{"compound": "tetragonal Ti5NbSb2", "space_group": "P-4m2", "method": "r2SCAN", "resistivity times mean free path along worst axis [×10⁻¹⁶ Ω m²]": 23.6, "spin polarisation of current [%]": 12}
{"compound": "tetragonal Sr4YSe5", "space_group": "I4/m", "method": "r²SCAN+rVV10", "resistivity times mean free path along worst axis [×10⁻¹⁶ Ω m²]": 45.0}
{"compound": "trigonal TlGaPaCl6", "space_group": "P-31c", "method": "r²SCAN+rVV10", "site moments (Pa) [μB]": 0.93}
{"compound": "hexagonal CaLa5Ga3", "space_group": "P6_3/mcm", "method": "r2SCAN", "states at the Fermi level [per eV per atom]": 0.84}
{"compound": "Pd2PoO4", "space_group": "I41/a", "method": "r2SCAN", "field gradient Vzz (Po) [×10²¹ V/m²]": 16.7, "field gradient's asymmetry (Po)": 0.00, "field gradient Vzz (O) [×10²¹ V/m²]": -3.33, "field gradient's asymmetry (O)": 0.30, "quadrupole coupling size (O) [MHz]": 2.06, "highest NQR line (O) [MHz]": 0.609}
{"compound": "monoclinic Ba5SrTe6", "space_group": "C2/m", "method": "r²SCAN+rVV10", "electron density of states mass [m_e]": 0.95, "effective density of conduction states at 300 K [per cm³]": 2.3e+19, "distance to the next conduction band [eV]": 0.35, "hole mass [m_e]": 0.66, "hole density of states mass [m_e]": 1.5, "effective density of valence states at 300 K [per cm³]": 4.6e+19}
{"compound": "tetragonal Ca2Pd3AgAl4", "space_group": "P-4m2", "method": "r2SCAN", "width of hyperbolic range [eV]": 0.00, "mean interband ε2 from 800 to 2500 nm": 46}
{"compound": "orthorhombic La3MgO", "space_group": "Pmmm", "method": "r²SCAN+rVV10", "remark": "metallic, and in good metals electrons carry most of the heat", "bulk over shear modulus": 1.76, "longitudinal sound speed [km/s]": 3.80, "transverse sound speed [km/s]": 2.16, "mean sound speed [km/s]": 2.40, "Debye temperature [K]": 238, "minimum lattice thermal conductivity [W/(m K)]": 0.50}
{"compound": "tetragonal MnAu", "space_group": "P4/mmm", "method": "r2SCAN", "shear modulus [GPa]": 38.4, "Young's modulus [GPa]": 104, "Poisson ratio": 0.36, "density [g/cm³]": 12.7, "hydrostatic bulk modulus [GPa]": 122, "universal anisotropy index": 4.7}
{"compound": "hexagonal LaVSi3", "space_group": "P6_3/mmc", "method": "r2SCAN", "mean Bader charge (La) [e]": 1.48, "mean Bader charge (V) [e]": 0.84, "mean Bader charge (Si) [e]": -0.77}
{"compound": "rhombohedral KErTe2", "space_group": "R-3m", "method": "r²SCAN+rVV10", "mean Bader charge (K) [e]": 0.79, "mean Bader charge (Er) [e]": 1.81, "mean Bader charge (Te) [e]": -1.30}
{"compound": "delafossite copper aluminum dioxide", "space_group": "R-3m", "method": "r2SCAN", "elastic constant (C11) [GPa]": 319, "elastic constant (C12) [GPa]": 81.3, "elastic constant (C13) [GPa]": 90.8, "elastic constant (C33) [GPa]": 598, "elastic constant (C44) [GPa]": 42.0, "elastic constant (C14) [GPa]": 2.1}
{"compound": "orthorhombic cobalt monophosphide", "method": "r2SCAN", "net magnetic moment [μB/atom]": 0.1}
{"compound": "orthorhombic Y4InAlO", "space_group": "Cmcm", "method": "r2SCAN", "field gradient Vzz (In) [×10²¹ V/m²]": -2.92, "field gradient's asymmetry (In)": 0.24, "quadrupole coupling size (In) [MHz]": 54.5, "highest NQR line (In) [MHz]": 9.05, "field gradient Vzz (Al) [×10²¹ V/m²]": -0.74, "field gradient's asymmetry (Al)": 0.22}
{"compound": "triclinic C13H20ClN3O2", "space_group": "P-1", "method": "r²SCAN+rVV10", "electrons per atom (filled shells, C 2p)": 2.8, "band centre from the valence band top (filled shells, C 2p) [eV]": -4.87, "electrons per atom (filled shells, H 1s)": 0.7, "band centre from the valence band top (filled shells, H 1s) [eV]": -5.52, "electrons per atom (filled shells, O 2p)": 4.4, "band centre from the valence band top (filled shells, O 2p) [eV]": -3.74}
{"compound": "monoclinic Rb3Ba2UO6", "space_group": "C2/m", "method": "r²SCAN+U", "mean Bader charge (Rb) [e]": 0.81, "mean Bader charge (Ba) [e]": 1.52, "mean Bader charge (U) [e]": 2.72, "mean Bader charge (O) [e]": -1.36}
{"compound": "IrPtSi4", "space_group": "I41/amd", "method": "r2SCAN", "mean Bader charge (Ir) [e]": -2.09, "mean Bader charge (Pt) [e]": -2.01, "mean Bader charge (Si) [e]": 1.03}
{"compound": "Fe3Co2", "space_group": "R-3m", "method": "r2SCAN", "net magnetic moment [μB/atom]": 2.4}
{"compound": "rhombohedral BaGdO3", "space_group": "R-3c", "method": "r2SCAN", "colour CIELAB (L*)": 65, "colour CIELAB (a*)": 13, "colour CIELAB (b*)": 88, "colour CIELAB (C*)": 89}
{"compound": "monoclinic Ba6Sc2Al4O15", "space_group": "P2/c", "method": "HSE06", "calculated band gap [eV]": 5.4}
{"compound": "tetragonal YHf2Ru3", "space_group": "P4/mmm", "method": "r2SCAN", "nearest neighbours (Hf–Ru) [Å]": 2.76, "nearest neighbours (Y–Ru) [Å]": 2.95}
{"compound": "monoclinic Cs2Na2USe4", "space_group": "C2/m", "method": "r²SCAN+rVV10", "formation energy [eV/atom]": -1.5}
{"compound": "triclinic C26H24Br2CoN4O8", "space_group": "P-1", "method": "r²SCAN+rVV10", "hole mass (at 13° from [101]) [m_e]": 48}
{"compound": "Pd3Sn2Sb", "space_group": "Cmcm", "method": "r2SCAN", "mean Bader basin volume (Pd) [Å³]": 19.3, "mean Bader basin volume (Sn) [Å³]": 20.6, "mean Bader basin volume (Sb) [Å³]": 22.4}